Calculated properties

orthorhombic Sr$_2$HfO$_4$ [Pbam], biaxial ε$_∥$ = +1.5%, (001) plane by DFT-r2SCAN -> minimum optical phonon frequency ω$_{min}$ at the Γ point (imaginary modes negative) 59.21 cm^-1
V9TiRe2 [Cmmm] by DFT-HSE06 -> formation enthalpy -0.2 eV/atom
Mg2Ge2PSb3 [C2] by PET-OMAD-S (machine-learned potential) -> mean atomic volume 28 Å^3/atom
trigonal Hf$_3$S$_2$Se$_3$Te [P3m1] by rVV10 -> minimum optical phonon frequency ω$_{min}$ at the Γ point (imaginary modes negative) 17.60 cm^-1
LiAg2Sc3O6 [C2/m] by MACE-MPA-0 (machine-learned potential) -> arithmetic mean of the Voigt and Reuss shear moduli 28.81 GPa, Young's modulus E in the Hill approximation 79.64 GPa, VRH Poisson's ratio 0.382, polycrystalline P-wave velocity 5.803 km s⁻¹, isotropic aggregate V$_S$ 2.533 km s⁻¹, Debye temperature from elastic constants 353.5 K
AgC4N3 [Ima2] by DFT (LDA) (remark: doubtful: it includes the strain energy of another functional's geometry) -> formation enthalpy 0.5 eV/atom
trigonal Ba$_2$OsO$_6$ [P$\bar{3}$m1] by r2SCAN+D3(BJ)-ATM (remark: doubtful: it includes the strain energy of another functional's geometry) -> formation enthalpy -2.2 eV/atom
tetragonal MoFe$_8$ [I4/mmm], in the MoCr$_8$ lattice by DFT-r2SCAN (remark: doubtful) -> minimum optical phonon frequency ω$_{min}$ at the Γ point (imaginary modes negative) 135.0 cm^-1
monoclinic Na$_2$HOBr [P2$_1$/m] by r2SCAN+D3(BJ) -> formation enthalpy -1.7 eV/atom
rhombohedral ordered Mg$_{0.4}$Zn$_{0.6}$S$_{0.2}$Se$_{0.8}$ [R3m], biaxial ε$_∥$ = -1.6%, (10$\bar{1}$0) plane by PET-OMat-S (machine-learned potential) (remark: without LO-TO splitting) -> highest optical phonon frequency at Γ 332 cm^-1
cubic NbIrSi [F$\bar{4}$3m], in the NbIrGe lattice by DFT-HSE06 (remark: without LO-TO splitting) -> highest optical phonon frequency at Γ 276 cm^-1
orthorhombic LaAu$_2$ZnGa [F222] by optB88-vdW (remark: doubtful: it relaxed to a cell whose proportions differ from the given one's by over 8%) -> electronic density of states near the Fermi level (within about 0.4 eV) 0.607 states/eV per atom
monoclinic AlInGaBAs$_4$ [Pm], under an applied pressure of 3 GPa by DFT-r2SCAN (remark: without LO-TO splitting) -> highest optical phonon frequency at Γ 588 cm^-1
tetragonal Zr$_2$Zn [I4/mmm] by PET-OMAD-S (machine-learned potential) -> mean atomic volume 20 Å^3/atom
Pd2AgCu3 [P4/mmm] by WC -> electronic density of states near the Fermi level (within about 0.2 eV) 0.251 states/eV per atom
rhombohedral ordered AlP$_{0.5}$Sb$_{0.5}$ [R3m], in the Ga$_2$PSb lattice by DFT-r2SCAN -> calculated smallest valence-to-conduction band gap at the same k-point 0.923 eV